DFT results

Calculations on a sheet of WMoSe4 [Pmma] (4 layers) with optB88-vdW yield an ionisation energy of 5.08 eV.